Simulation summary

At the optB88-vdW//rev-vdW-DF2 level, the SiH4* → SiH3* + H* step on Ni/Si-terminated NiSi(111) carrying 0.6 preadsorbed 1,4-diisopropyl-1,4-diazabutadiene (iPr-dad) ligands per nm² (1.54 nm² cell, iPr-dad: 1,4-diisopropyl-1,4-diazabutadiene) (remark: not checked against measurements) shows a reaction energy (each species adsorbed separately) of -1.22 eV. At the rev-vdW-DF2 level, the reaction Ir(cyclo[CH2CH2CHCHCH2CHCHCH])(EtCp)* → Ir(EtCp)* + cyclo[CH2CH2CHCHCH2CHCHCH]* on Ir(100) (remark: this method puts whole depositions too far uphill; an adsorbate's ring lies on the surface, and has nearly left its metal) shows a reaction energy (each species adsorbed separately) of -1.04 eV. According to r2SCAN+rVV10, the reaction Si-O + HBr → Si-Br + H-O of one molecule with one Si-O bond in amorphous SiO2 of ordinary density, built by bond switching (lowest found in a search over such bonds) (remark: this method missed its lab check on reaction energies; the glass is a bond-switching model) has a reaction energy (from the free gas and the empty glass, negative if favourable) of -0.12 eV. According to rev-vdW-DF2, Co(acac)2 + O → Co(acac) + CH3C(O)2CHC(CH3)O, all adsorbed on Co(0001) (acac: acetylacetonate) (remark: this method puts whole depositions too far uphill) has a reaction energy (each species adsorbed separately) of 1.01 eV. At the r2SCAN+rVV10//rev-vdW-DF2 level, acac(ads) → CH3CCHC(CH3)O(ads) + O(ads) on Al-terminated NiAl(100) (acac: acetylacetonate) (remark: not checked against measurements) shows a reaction energy (each species adsorbed separately) of -1.04 eV. At the rev-vdW-DF2 level, Co(tmeda)Cl2* + SiI3* → Co(tmeda)Cl* + SiClI3* on the Si-terminated CoSi2(111) surface (tmeda: tetramethylethylenediamine) (remark: this method puts whole depositions too far uphill) shows a reaction energy (each species adsorbed separately) of 0.44 eV. At the RPBE//rev-vdW-DF2 level, the reaction Ti(NH2)CpCl3* → Ti(HCl)Cp(NH)Cl2* on N/Ti-terminated TiN(100) (remark: this method puts whole depositions too far uphill; a bond is so stretched that an adsorbate may be little more than its pieces) shows a reaction energy (each species adsorbed separately) of 2.22 eV. At the r2SCAN+rVV10//rev-vdW-DF2 level, splitting of COOH* into CO* + OH* on the mixed aluminum/ruthenium-terminated RuAl(110) surface (remark: not checked against measurements; the slab's lower magnetic state isn't used) shows a reaction energy (each species adsorbed separately) of -1.31 eV. At the PBE0-D3(BJ) on r2SCAN+rVV10 geometries level, the reaction Si-N + HBr → Si-Br + H-N of one molecule with one Si-N bond in Si-rich hydrogenated amorphous silicon nitride (a-SiN:H, 13 at.% H, Si52N56H16 supercell) (at one 1.74 Å bond picked for a low transition state and for a low product, with the attacked Si bonded to 2 N and 2 Si, and the leaving N to 1 H and 2 Si at angles of 113° and 138° to the bond) (remark: the same calculation in r2SCAN+rVV10 missed its lab check on reaction energies; the glass is a bond-switching model; the attacked bond doesn't fully break) shows a reaction energy (from the free gas and the empty glass, negative if favourable) of -0.84 eV. According to r2SCAN+rVV10//rev-vdW-DF2, Si3H8* → SiH3SiHSiH3* + H* on Si-terminated TiSi(210) (b < c < a) (remark: not checked against measurements; an adsorbate has partly split) has a reaction energy (each species adsorbed separately) of -0.49 eV. At the r2SCAN+rVV10 level, the reaction Si-O + HBr → Si-Br + H-O of one molecule with one Si-O bond in a-SiOₓ (x = 1.75, Si40O70 model) (at one Si–O bond (1.65 Å) chosen for its low-lying transition state, where the attacked Si has 3 O and 1 Si neighbors and the leaving O has 2 Si neighbors and a bond angle of 135°) (remark: this method missed its lab check on reaction energies; the glass is a bond-switching model) shows a reaction energy (from the free gas and the empty glass, negative if favourable) of -0.17 eV. According to r2SCAN+rVV10, the reaction Ga-O + HCl → Ga-Cl + H-O of one molecule with one Ga-O bond in non-crystalline InGaZnO4 (single site picked for low TS energy, d(Ga–O) = 1.87 Å, attacked Ga coordination 5 O, leaving O coordination 2 Ga + 1 Zn, angles to the bond at that O = 115°, 123°) (remark: this method missed its lab check on reaction energies; a learned potential made the glass; other bonds change too; the search is unsure in glasses with a metal; the molecule falls apart with no barrier; the attacked bond doesn't fully break; includes a lasting rearrangement of the glass) has a reaction energy (from the free gas and the empty glass, negative if favourable) of -0.53 eV. According to RPBE//rev-vdW-DF2, the decomposition of surface-bound HCOOH to surface-bound COOH and H on Mo(321) with 9.0 coadsorbed CO per nm² (slab area 1.11 × 10⁻¹⁴ cm² per cell) (remark: not checked against measurements; the surface itself rearranges; the layer rearranges into a higher form than its reference, and a lower one may exist; the layer has a lower arrangement that the search missed; the search may have missed a lower arrangement of the layer) has a reaction energy (each species adsorbed separately) of -0.34 eV. At the r2SCAN+rVV10//rev-vdW-DF2 level, the reaction Al(Me-amd)(CH3)* → Al(Me-amd)* + CH3* on Al/Cu-terminated θ-CuAl2(101) (Me-amd: N,N'-dimethylacetamidinate) (remark: this method puts whole depositions too far uphill) shows a reaction energy (each species adsorbed separately) of 0.04 eV. At the optB88-vdW//rev-vdW-DF2 level, the reaction iPr-amd* → CH3CH(CH3)NC(CH3)NC(CH3)CH3* + H* on Al-terminated Ni2Al3(10-11) (iPr-amd: N,N'-diisopropylacetamidinate) (remark: not checked against measurements) shows a reaction energy (each species adsorbed separately) of -0.19 eV. At the PBE0-D3(BJ) on r2SCAN+rVV10 geometries level, the reaction Ge-Ge + H2 → Ge-H + H-Ge of one molecule with one Ge-Ge bond in non-crystalline GeSe (average of 3 typical bonds) (remark: the same calculation in r2SCAN+rVV10 missed its lab check on reaction energies; a learned potential made the glass; many such bonds gave no path; at some sites it includes a lasting rearrangement of the glass) shows a reaction energy (from the free gas and the empty glass, negative if favourable) of 0.57 eV. According to optB88-vdW//rev-vdW-DF2, the dissociation of adsorbed SiF2N(CH3)2 to adsorbed N(CH3)2 and SiF2 on Si-terminated HfSi(210) (lattice constants b < c < a) (remark: not checked against measurements) has a reaction energy (each species adsorbed separately) of 0.63 eV. At the RPBE//rev-vdW-DF2 level, the reaction ZrHI3(a) + H(a) → ZrI3(a) + H2(a) on Al-terminated (110) D0₂₃-ZrAl3 (remark: this method puts whole depositions too far uphill) shows a reaction energy (each species adsorbed separately) of 0.75 eV. At the rev-vdW-DF2 level, the reaction C6H6* → CHCHCHCHCHCH* on Pt(111) (remark: not checked against measurements) shows a reaction energy (each species adsorbed separately) of 0.99 eV. At the ωB97M-V//r2SCAN+rVV10 level, the etch step (*Ge)GeF3 + F2(g) → *GeF + GeF4(g) (F2 breaking the last Ge-Ge back bond; once the site has reacted with 2 F2) on Si0.5Ge0.5(100)-(2×1), with one F on each dimer atom (1.22 nm² cell) (remark: not checked against measurements; one random arrangement of the alloy) shows a reaction energy (from the separated reactants to the separated products) of -5.21 eV. At the rev-vdW-DF2//r2SCAN+rVV10 level, the etch step *TaOCl + *Cl → TaOCl2(g) (the Ta is an adatom, and takes Cl from the terrace) on Ta(110) with 4.9×10¹⁴ cm⁻² Cl adsorbed on the terrace (periodic surface cell, 1.23 nm² in area) (remark: not checked against measurements; the open-shell product is less sure) shows a reaction energy (to the separated products) of 4.78 eV and a desorption energy of the gaseous product of 4.35 eV. At the RPBE//rev-vdW-DF2 level, the decomposition of NH3* into NH2* and H* over Si/Ti-terminated TiSi2(131) in the C54 phase (lattice constants ordered a < b < c) (remark: not checked against measurements) shows a reaction energy (each species adsorbed separately) of 0.29 eV. At the r2SCAN+rVV10//rev-vdW-DF2 level, the reaction RhCp(CO)2* + O* → RhCp(CO)* + CO2* on Rh(100) (remark: this method puts whole depositions too far uphill; an adsorbate's ring lies on the surface, and has nearly left its metal; a ligand is bound by another atom than usual) shows a reaction energy (each species adsorbed separately) of 0.18 eV. At the r2SCAN on r2SCAN+rVV10 geometries level, the reaction Na-O + H2 → Na-H + H-O of one molecule with one Na-O bond in non-crystalline Na2Si2O5 (at one typical 2.24 Å bond of the attacked NaO5 unit, leaving-group O attached to 1 Si and 3 Na, its other bonds at 86°, 116° and 120° to this one) (remark: the same calculation in r2SCAN+rVV10 missed its lab check on reaction energies; a learned potential made the glass; other bonds change too; the search is unsure in glasses with a metal; the attacked bond doesn't fully break; includes a lasting rearrangement of the glass) shows a reaction energy (from the free gas and the empty glass, negative if favourable) of 1.56 eV. According to r2SCAN+rVV10//rev-vdW-DF2, the decomposition of chemisorbed or physisorbed Hf(NH2)F3 to surface-bound Hf(NH)F3 and H on Hf/N-terminated HfN(100) (remark: this method puts whole depositions too far uphill) has a reaction energy (each species adsorbed separately) of -0.65 eV. According to optB88-vdW//rev-vdW-DF2, the surface reaction N2H4* → NH2NH* + H* over Ru(10-15) at a Me-amd coverage of 2.4 per nm² (1.69 nm² cell, Me-amd: N,N'-dimethylacetamidinate) (remark: not checked against measurements) has a reaction energy (each species adsorbed separately) of -0.11 eV. According to rev-vdW-DF2 on r2SCAN+rVV10 geometries, the reaction Zr-O + CH3OH → Zr-OCH3 + H-O of one molecule with one Zr-O bond in amorphous ZrO2 (at one 2.05 Å bond picked as typical, with the attacked Zr bonded to 6 O, and the leaving O to 3 Zr at angles of 99° and 125° to the bond) (remark: the same calculation in r2SCAN+rVV10 missed its lab check on reaction energies; a learned potential made the glass; other bonds change too; the search is unsure in glasses with a metal; the molecule splits at another bond first) has a reaction energy (from the free gas and the empty glass, negative if favourable) of 2.43 eV. At the PBE0-D3(BJ) on r2SCAN+rVV10 geometries level, the reaction Si-O + H2S → Si-SH + H-O of one molecule with one Si-O bond in porous low-k organosilicate glass (SiCOH) with two methyl groups per three Si atoms (simulated as Si27C18O45H54) (average of 3 typical bonds) (remark: the same calculation in r2SCAN+rVV10 missed its lab check on reaction energies; the glass is a bond-switching model) shows a reaction energy (from the free gas and the empty glass, negative if favourable) of 0.78 eV. According to rev-vdW-DF2 on r2SCAN+rVV10 geometries, the reaction Ga-O + HBr → Ga-Br + H-O of one molecule with one Ga-O bond in non-crystalline Ga2O3 (for one 1.96 Å Ga–O bond chosen for its low-energy transition state, attacked Ga coordinated by 5 O, leaving O by 3 Ga, Ga–O–Ga angles 95° and 106° to that bond) (remark: the same calculation in r2SCAN+rVV10 missed its lab check on reaction energies; a learned potential made the glass; other bonds change too; the search is unsure in glasses with a metal; the molecule falls apart with no barrier; includes a lasting rearrangement of the glass) has a reaction energy (from the free gas and the empty glass, negative if favourable) of -0.78 eV. At the RPBE//r2SCAN+rVV10 level, the reaction O-H* + O-ZnEt* → (O)2Zn* + C2H6 (later ligand exchange; following O-H* + ZnEt2 → O-ZnEt* + C2H6; the grafted Zn is bonded to one O and one OH of the surface) on hydroxylated rutile SnO2(110), with 4.7 terminal OH and 4.7 bridging OH per nm² (1.29 nm² cell) (remark: not checked against measurements; sensitive to the slab's thickness) shows a reaction energy (to the separated products) of 0.21 eV, a reaction energy (to the adsorbed products, before desorption) of 0.29 eV and a desorption energy of the gaseous product of -0.08 eV. According to r2SCAN+rVV10, the reaction InMe2* → InMe* + Me* (further dissociation; following InMe3 → InMe2* + Me*; the grafted In is bonded to two O of the surface) on wurtzite-structured ZnO(10-10) with no adsorbates (slab model with a 1.34 nm² lateral cell) (remark: not checked against measurements) has a reaction energy of 0.78 eV and a reaction energy (to the product, at the best site found) of 0.71 eV. At the r2SCAN+rVV10//rev-vdW-DF2 level, the H2O* + Br* → HBr* + OH* step on the (110) facet of tetragonal-phase MoSi2 with Mo/Si termination (remark: not checked against measurements) shows a reaction energy (each species adsorbed separately) of 0.92 eV.